Computed values

Calculations on Ru substituting for Si at the coincidence interface of Si-terminated CoSi2(111) with Ru(0001) (Γ = 1/0.86 atoms/nm², 7:13 interface supercell, twisted by 5.2°, Ru lattice strained 2% and 2%) with DFT-r2SCAN (remark: not checked against measurements; an idealized interface, with no sites tried inside the Ru; the conductor would break within itself first) yield a free-surface segregation energy from a substitutional site in bulk CoSi2 (negative if bound) (solute on the CoSi2 fracture surface) of -0.79 eV.
Calculations on a 2-atom In cluster on α-cristobalite SiO2(101) with 2.4 OSiMe3 and 2.4 OH per nm² (lowest form found, unreacted with the surface) with r2SCAN+rVV10 (remark: this method missed its lab check; may include a change of the surface itself; an atom lies within the surface; the flat form isn't level) yield a binding energy per atom against free atoms (positive if bound) of 0.98 eV.
Calculations on one Ne atom on free-standing monolayer 1H-MoS2 with a vacancy of one Mo and all its six S neighbours with HSE06-D3(BJ) on r2SCAN+rVV10 geometries (remark: r2SCAN+rVV10 missed its lab check on the few such cases measured) yield an adsorption energy (in its physisorption well, negative if bound) of -0.056 eV.
Calculations on the aqueous cleavage of the B-O bond of [B(OH)3-OSiH3]⁻ (a cluster model of borosilicate glass) by HF (3 further explicit waters, etchant at 1 mol/L, dissociative path) with ωB97M-V/SMD//B3LYP-D4 (remark: this method missed its lab check) yield a Gibbs energy of the reactant complex relative to the separated reactants (25 °C) of 2.1 kJ/mol, a Gibbs energy of the first transition state relative to the separated reactants (B-O breaks, 25 °C) of 20.4 kJ/mol, a Gibbs energy of the intermediate relative to the separated reactants (with the bond broken and nothing in its place, 25 °C) of -24.1 kJ/mol, a Gibbs energy of the second transition state relative to the separated reactants (B-F forms, 25 °C) of 8.7 kJ/mol and a Gibbs energy of the product complex relative to the separated reactants (25 °C) of -10.4 kJ/mol.
Calculations on the reaction O-ZnCl* + H2O → O-Zn(OH)* + HCl (co-reactant's ligand exchange; following O-H* + ZnCl2 → O-ZnCl* + HCl; the grafted Zn is bonded to one O and two OH of the surface) on hydroxylated β-Ga₂O₃(010) surface (5.8 terminal OH nm⁻², 5.8 bridging OH nm⁻²) (1.37 nm² surface cell) with r2SCAN+rVV10 (remark: the reference surface relaxed to a lower form) yield a zero-point correction to the activation barrier (from the adsorbed state) of -0.13 eV, a zero-point correction to the transition-state energy (relative to the separated reactants) of -0.01 eV, a zero-point correction to the adsorption energy before reaction of 0.12 eV and a zero-point correction to the reaction energy (from the separated reactants to the separated products) of -0.04 eV.
Calculations on the reaction [Al(N(CH3)2)3]2(g) + 1/2 [RhCl(CO)2]2(g) → RhAl(s) + Al(N(CH3)2)2Cl(g) + 4 CH3NCH2(g) + 2 CO(g) + 2 H2(g) with RPBE//rev-vdW-DF2 (remark: this method missed its lab check, putting depositions too far uphill) yield an electronic reaction energy of 3.99 eV, a reaction free energy with each gas at 1 bar (200 °C) of -2.48 eV, a reaction free energy with each gas at 1 bar (300 °C) of -3.64 eV and a reaction free energy with each gas at 1 bar (400 °C) of -4.80 eV.
With rev-vdW-DF2, we obtain for the reaction Si2Cl6* → 2 SiCl3* on Si-terminated C54-TiSi2(111) precovered with 8.8 CH3 per nm² (1.36 nm² cell) (remark: this method missed its lab check on clean surfaces' barriers; the surface itself rearranges; the layer rearranges into a higher form than its reference, and a lower one may exist; may include a further rebuilding of the surface; only an estimate, as no saddle converged; the clean surface's value is doubtful) an energy of the transition state less that on the clean surface, both relative to the gas of 3.58 eV.
With ωB97X-D3(BJ), we obtain for the transition state of the gas-phase abstraction Mo((CH3)3CN)2Cl2 + SiH3 → Mo((CH3)3CN)2Cl + SiH3Cl (along the doublet reaction coordinate) a Mo-Cl distance (breaking bond) of 2.51 Å, a Mo-Cl Mayer bond order (breaking bond) of 0.49, a Si-Cl distance (forming bond) of 2.25 Å and a Si-Cl Mayer bond order (forming bond) of 0.74.
Calculations on the reaction of the HF₂⁻ anion with Ge(OH)₃–OGe(OH)₃ (model compound for GeO₂) that cleaves the Ge–O linkage in water (associative pathway, 4 additional explicit waters, etchant concentration 1 mol/L) with ωB97M-V/SMD//B3LYP-D4 (remark: this method missed its lab check; in ωB97M-V/SMD it lies below a neighboring minimum, so is no barrier from that side) yield a Gibbs energy of the second transition state relative to the separated reactants (H transfer, 25 °C) of 5.7 kJ/mol.
With HSE06 on r2SCAN geometries, we obtain for GaAlAs2 (P-4m2) with Zn on 12.5% of the Al sites (1.4×10²¹ cm⁻³) (ordered alloy, periodic array of neutral dopants, at the undoped r2SCAN lattice, no spin-orbit coupling) (remark: not checked against measurements) a band velocity relative to the undoped band's (corrected for the array's band folding, at the Fermi surface) of 1.02, a spectral weight kept by the unfolded band (at the Fermi surface) of 83 %, a share of the band on Zn (at the Fermi surface) of 4.3 % and a share of the band on the replaced atom before doping (at the Fermi surface) of 1.1 %.
With DFT-r2SCAN, we obtain for a Zn atom (bonded to 5 O at 1.94 to 2.32 Å) in a-InZnO (In:Zn = 1:2) (undefected host, quenched structure no. 5) (remark: such values missed their lab check; a learned potential made the glass) a quadrupole coupling C_Q of ⁶⁷Zn of 27.2 MHz and a field-gradient asymmetry η of 0.39.
With transition-state theory on RPBE, we obtain for an individual iridium atom adsorbed on the (111) surface of nickel under an equibiaxial compressive strain of 1.5% (remark: not checked against measurements; the prefactor is assumed, and may be tenfold off; only a scale, as the barrier is under 3 kT) a rate per path of hopping in the easiest direction (25 °C) of 1.7e+12 s⁻¹, a rate per path of hopping in the easiest direction (100 °C) of 2.7e+12 s⁻¹, a rate per path of hopping in the easiest direction (250 °C) of 5.1e+12 s⁻¹ and a rate per path of hopping in the easiest direction (400 °C) of 7.8e+12 s⁻¹.